First-principles data

When the reaction SiClN(C(CH3)(NCH3))(CH3)* → SiN(C(CH3)(NCH3))(CH3)* + Cl* on Si-terminated CoSi2(111) is calculated with RPBE//rev-vdW-DF2, the energy barrier for the surface reaction from the adsorbed initial state is 1.24 eV.
When an O atom (bonded to 1 In, 1 Ga and 1 Zn; 2.81 Å from the defect) at an O vacancy (charge +2; the missing O was bonded to 1 Ga and 2 Zn; nearest metals Zn at 2.2 Å, Ga at 2.5 Å, Zn at 2.8 Å, Ga at 3.1 Å and Ga at 3.5 Å) in glassy InGaZnO4 is calculated with r2SCAN meta-GGA (remark: such values missed their lab check; a learned potential made the glass), the ¹⁷O NMR quadrupolar coupling parameter C_Q is 2.74 MHz and the EFG asymmetry parameter η is 0.31.
When the Cu interstitial (Cu_i) in vanadium mononitride [P-6m2, hexagonal] is calculated with r2SCAN meta-GGA (remark: not checked against measurements), the E_sol(Cu) vs. bulk Cu is 8.69 eV.
When one HF molecule in SiO2 with an amorphous structure (diffusion bottleneck of a single cell, in an Si10O10 ring, centered 2.34 Å from the closest atom of the guest-free glass, closest contact d(H–O) = 1.68 Å) is calculated with transition-state theory on r²SCAN+rVV10 (remark: not checked against measurements; a learned potential made the glass; uncertain by an order of magnitude or more; a real film may be far more permeable), the base-10 logarithm of the gas permeability of that cell in mol/(m·s·Pa) at 200 °C in the dilute limit is -15.2, the base-10 logarithm of the gas permeability of that cell in mol/(m·s·Pa) at 400 °C in the dilute limit is -15.1 and the base-10 logarithm of the gas permeability of that cell in mol/(m·s·Pa) at 900 °C in the dilute limit is -14.9.
When the β-Si3N4(0001) surface bearing 6.0 OH and 6.0 NH per nm², with adsorbed MoCl5 (molecular adsorbate, areal density 0.67 nm⁻²) is calculated with r²SCAN+rVV10 (remark: not checked against measurements; the surface is metastable, as it has a lower form; a bond of the surface opens), the energy of adsorption, negative when adsorption is favorable is -1.49 eV.
When Rh [Fm-3m] (under a constant hydrostatic pressure of 8 GPa, in tension along [111], other stresses relaxed, stress and strain counted from the hydrostatic state) is calculated with r2SCAN meta-GGA (remark: run without spin, though a magnetic state lies lower at the highest stress; past the first instability in r2SCAN), the strain perpendicular to both the pulling direction and [1-10] at 10% axial extension is -1.7 %, the strain perpendicular to both the pulling direction and [1-10] at 12.5% axial extension is -2.0 %, the strain perpendicular to both the pulling direction and [1-10] at 15% axial extension is -2.4 %, the strain perpendicular to both the pulling direction and [1-10] at 17.5% axial extension is -2.7 %, the strain perpendicular to both the pulling direction and [1-10] at 20% axial extension is -2.9 % and the strain perpendicular to both the pulling direction and [1-10] at 22.5% axial extension is -3.2 %.
When Ni (single atom) / free-standing pristine 1L 1T-ZrS2 is calculated with HSE06+rVV10 on r²SCAN+rVV10 geometries (remark: the same calculation in r2SCAN+rVV10 missed its lab check), the maximum binding energy over all sites, relative to the free atom (positive = bound) is 3.58 eV and the energy of the transition state for crossing the sheet, with the free atom as zero is -1.09 eV.
We ran LAK ΔSCF on r²SCAN geometries on an In atom (with a share of the trapped electrons; neighbours O at 2.10, 2.14 and 2.19 Å; nearest metal Ga at 2.64 Å; 2.02 Å from the defect) at an O vacancy (charge 0; the missing O was bonded to 1 In and 2 Ga; nearest metals Ga at 2.0 Å, In at 2.0 Å, Ga at 2.7 Å, Ga at 3.2 Å and In at 3.5 Å) in amorphous InGaO_x (In/Ga = 3/1) (remark: not checked against measurements; a learned potential made the glass) and found that its core-electron binding energy shift ΔCEBE of In 3d from the In mean in the defect-free film is -0.57 eV.
When an isolated system of one neutral germanium atom and one neutral barium atom (lowest electronic state found, positive when Ba carries the partial positive charge) is calculated with scalar-relativistic r²SCAN, the electric dipole moment at an internuclear distance of 0.7 Å is 1.08 D, the electric dipole moment at an internuclear distance of 0.8 Å is 1.52 D, the electric dipole moment at an internuclear distance of 0.9 Å is 2.51 D, the electric dipole moment at an internuclear distance of 1 Å is 3.57 D, the electric dipole moment at an internuclear distance of 1.1 Å is 4.36 D and the electric dipole moment at an internuclear distance of 1.2 Å is 4.84 D.
When a free-standing wire, 0.8 nm across and running along [100], of copper dialuminide [I4/mcm, tetragonal] (longitudinal transport at 300 K, one 21-atom Al14Cu7 unit per period) is calculated with r2SCAN meta-GGA (remark: not checked against measurements), the ballistic conductance is 4.95 G₀, the ballistic conductance per unit cross-sectional area is 0.763 ×10¹⁵ S/m², the area-normalized ballistic conductance relative to bulk is 0.822 and the σ/σ_bulk (same constant τ) is 0.632.
We ran PBE0-D3(BJ)//ωB97X-D3(BJ) on the gas-phase dissociation MoCp(allyl)(CO)2 → MoCp(CO)2 + allyl (remark: not checked against measurements) and found that its bond strength (BDE, 0 K) is 3.35 eV.
We ran HSE06 hybrid DFT on Ge on C's site next to a vacancy of C in C [Fd-3m] (net spin 1 μB at charge -1 and 0 μB at charge -2) (remark: such values missed their lab check) and found that its PL FWHM (0 K, electron capture, initial charge -1) is 0.18 eV and its 0 K emission peak width (FWHM) for capture of a VBM hole by the -2 charge state is 0.17 eV.
We ran r²SCAN+rVV10 on a free-standing HfO2 slab (parent phase: monoclinic P21/c, orientation: (100), cation layers: 6) (NH3 uptake: 1 per 27 Å² per face) (remark: not checked against measurements) and found that its ⟨dM–NH3⟩ for 1-coordinate surface NH3 is 2.31 Å, its mean QTAIM charge of surface NH3 with 1 nearest-neighbour cation is 0.08 e, its mean bond length of surface oxygen with 2 cation neighbours is 1.99 Å, its mean Bader charge qB of μ_2-O at the surface is -1.25 e, its mean bond length of surface oxygen with 4 cation neighbours is 2.22 Å and its mean Bader charge qB of μ_4-O at the surface is -1.37 e.
When substitutional Hf at the Ir site 3.5 Å below the Si-terminated IrSi(011) surface (cell edges b₀ < a₀ < c₀) is calculated with r²SCAN+rVV10 on rescaled rev-vdW-DF2 geometries (remark: the same calculation in rev-vdW-DF2 missed its lab check on pure metals; a whole plane shifted sideways, so it may depend on the slab's size), the Hf_Ir defect formation energy with chemical potentials from solid Hf and solid Ir is 0.05 eV.
We ran r²SCAN + T-matrix and Boltzmann transport on a vacant Zn lattice site in wurtzite zinc(II) oxide [P6_3mc, hexagonal] (q = -2, defect density 1×10²⁰ cm⁻³, RTA at 300 K, without phonon-carrier scattering) (remark: this method missed its lab check on dopants that give free carriers; the defect's scattering is probably a little low; a lower structure may have been missed; this charge state may not be the stable one; rough, as an atom is too loosely held to be harmonic) and found that its phonon frequency at 50% cumulative lattice thermal conductivity is 2.1 THz and its phonon MFP Λ at κ_cum/κL = 50% is 41 nm.
When the reaction Mo(CH3C(CH2)(CH3)N)((CH3)3CN)* → Mo((CH3)3CN)* + CH3C(CH2)(CH3)N* on Si-terminated Mo3Si(110) is calculated with harmonic transition-state theory on r²SCAN+rVV10//rev-vdW-DF2 (remark: the same calculation in rev-vdW-DF2 missed its lab check on barriers), the log₁₀ of the forward rate constant kf (s⁻¹) at 200 °C is 2.4, the log₁₀ of the forward rate constant kf (s⁻¹) at 300 °C is 4.3, the log₁₀ of the forward rate constant kf (s⁻¹) at 400 °C is 5.7 and the log10 of the backward rate constant in site⁻¹ s⁻¹ at 300 °C and unit coverages is 4.7.
When the second intermediate of Si-O bond breaking in the aqueous etching of SiO2 by HF (modeled with the Si(OSiH3)(OH)2-OH cluster) (3 further explicit waters, etchant at 1 mol/L, associative path; at this point: adduct) is calculated with ωB97M-V/SMD//B3LYP-D4, the bond order (Wiberg) of the Si–O linkage to the departing fragment is 0.68, the IAO charge on the central Si atom is 1.92 e, the leaving-oxygen IAO charge is -0.89 e and the Wiberg bond index of the newly formed Si–F bond is 0.50.
When interstitial hydrogen in amorphous indium gallium zinc oxide (In:Ga:Zn = 1:4:1) (average of all samples) is calculated with DD-PBE0 + transition-state theory with r²SCAN prefactors (remark: a learned potential made the glass; the activation energy is too high, to judge by measurements), the log10(D [cm²/s]) (q = +1, T = 100 °C) is -20.4, the log10(D [cm²/s]) (q = +1, T = 200 °C) is -16.4, the log10(D [cm²/s]) (q = +1, T = 300 °C) is -13.8 and the log10(D [cm²/s]) (q = +1, T = 400 °C) is -11.9.
We ran r²SCAN+rVV10 on the reaction GeCl2(g) → GeCl2* (addition to dangling bonds; the Ge atom bridges the two sites) at neighbouring atoms of two dimers in one row (bare Ge and bare Ge) on clean Ge(001)-2×1 (2.56 nm² cell) and found that its final-state Ge–Ge bond length for the shorter of the two newly formed bonds is 2.56 Å and its product Ge-Ge bond distance (longer of the two bonds formed) is 2.57 Å.
We ran PBEsol on r²SCAN geometries on an extra zinc atom in H-free silicon oxycarbide glass containing 9% C (charge state 0, averaged over cells) (remark: not checked against measurements; the glass is a bond-switching model; a lower path may be missing) and found that its Em (10 Å, from lowest-energy site) is 1.35 eV.
When an In atom (bonded to 7 O; 2.96 Å from the defect) at interstitial H (charge -1; as a hydroxyl; nearest metals Zn at 2.3 Å, In at 2.6 Å, In at 2.7 Å, In at 3.0 Å and In at 3.0 Å) in amorphous In-Ga-Zn oxide (In:Ga:Zn = 2:1:1) is calculated with LAK on r²SCAN geometries (remark: such values missed their lab check, which had only other elements; a learned potential made the glass; it may ionize in a larger cell; metals trap two of the electrons, and in HSE06 such forms are almost never as stable as charge +1; the sign means little, as η is near 1), the C_Q (e²qQ/h) of ¹¹⁵In is -168 MHz.
We ran r²SCAN-D4//ωB97X-D3(BJ) on the loss of Cl⁻ from C2F5Cl on gas-phase electron attachment to leave neutral C2F5 (parent molecule: chloropentafluoroethane) (remark: not checked against measurements) and found that its thermochemical reaction threshold ΔE(0 K) is -0.08 eV.
We ran r²SCAN+rVV10 on the etch step (*Si)3SiH + I(g) → (*Si)3Si• + HI(g) (I• taking H) on H-covered Si(111) with one adatom bound to each topmost Si (periodic slab with a lateral area of 1.15 nm²) (remark: without the halogen atom's spin-orbit coupling) and found that its ΔE_ZPE of adsorption into the pre-reaction state is -0.06 eV and its ZPE correction to the reaction energy (separated reactants → separated products) is -0.07 eV.
We ran r²SCAN-D4//PBE0-D3(BJ) on the gas-phase reaction SiCl2(CH3)2 → SiCl2CH3 + CH3 (remark: not checked against measurements) and found that its ΔrH(298 K) is 359.8 kJ mol⁻¹.
When the I⁻ + CI2⁺ ion-pair channel of gas-phase CI3 under electron impact is calculated with CCSD(T)//ωB97X-D3(BJ) (remark: not checked against measurements), the thermochemical reaction threshold ΔE(0 K) is 7.02 eV.
When the reaction TaCl5 → TaCl4* + Cl* at a full inhibitor layer of butanethiol (bound by BuSH → C4H9* + S* + ½ H2; 2.7 per nm²) on bare tungsten(110) (at a gas pressure of 10 Pa, in a 1.48 nm² simulation cell) is calculated with transition-state theory on r²SCAN+rVV10 (remark: not checked against measurements; from a constrained structure, not a true saddle; the inhibitors move aside, over an unknown barrier; the top may be a constrained point on the way into the layer; with estimated vibrations), the log10 of the attempt frequency for reaction from the adsorbed state in s⁻¹ at 400 °C is 12.2 and the log10 of the forward rate constant from the adsorbed state (s⁻¹) at 400 °C is 9.2.
When the gas-phase ligand-exchange reaction Rh(CH2CHCH2)3 + AlH3 → RhH(CH2CHCH2)2 + AlH2(CH2CHCH2) is calculated with ωB97M-V on a saddle from the learned potential OrbMol-v2 (remark: not checked against measurements; DFT didn't confirm this saddle), the electronic energy of the transition state for step 2 of 2 on the singlet pathway relative to the separated reactants is -48.0 kJ mol⁻¹.
When the reaction Al-O + H2O → Al-OH + H-O of one molecule with one Al-O bond in Al2SiO5 with an amorphous structure (at a typical 1.8 Å bond making Al–O–Al angles of 123° and 127°, target Al bonded to 4 O, leaving O to 3 Al) is calculated with r²SCAN+rVV10 (remark: barely checked against measurements; a learned potential made the glass; other bonds change too; probably about 0.2 eV too low, to judge by coupled cluster on molecules; the search is unsure in glasses with a metal; the attacked bond doesn't fully break), the ETS (vs. free gas + empty glass) is 1.64 eV and the barrier to reaction from the molecule's energetically most favourable state beside the bond is 0.98 eV.
When an epitaxial Ru film lattice-matched in plane to bare cubic TaN(100) is calculated with RPBE (remark: the same calculation in r2SCAN+rVV10 missed its lab check on wetting; depends on the slab's thickness, as the crystal is unstable; includes a change of the substrate itself; a soft, vacancy-free slab, unlike the real crystal; the slab's layers can slide, which moves energies by 0.2 eV), the ΔEf (ML 1) per atom vs. unstrained bulk metal, negative for wetting is 0.77 eV, the energy per unit area to cover the bare substrate with one monolayer taken from the bulk metal is 1.28 J/m^2 and the adsorption energy per atom of the first monolayer, free-atom reference (positive = exothermic) is 5.20 eV.
We ran PBEsol on r²SCAN+rVV10 geometries on a (001) SrTiO3/BaZrO3 perovskite SL (1 and 1 cation planes in turn, stress-free, space group Pc, pseudocubic axes a ≤ b) (remark: not checked against measurements) and found that its a-axis Born effective charge averaged over the O atoms is -2.83 e, its average Born effective charge of O along the b axis is -2.83 e and its average c-axis Born charge of oxygen is -3.01 e.
We ran ωB97M-V//ωB97X-D3(BJ) on the gas-phase dissociation B(SiH3)2⁻ → B(SiH3) + SiH3⁻ (remark: not checked against measurements; a structure keeps a stray imaginary mode) and found that its reaction energy for dissociation at 0 K is 3.48 eV.
When the aqueous cleavage of the Si-Ge bond of Si(GeH3)(OH)2-GeH3 (a cluster model of SiGe) by water (helped by F⁻) (3 further explicit waters, etchant at 1 mol/L, an alternative to the lowest path found, associative path) is calculated with PBE0-D3(BJ)/SMD//B3LYP-D4 (remark: this method missed its lab check; ωB97M-V's barriers for Ge and SiGe are far above those from measured etch rates), the ΔG‡ at 25 °C (maximum rise in G from the reactants or any prior minimum) is 59.9 kJ mol⁻¹.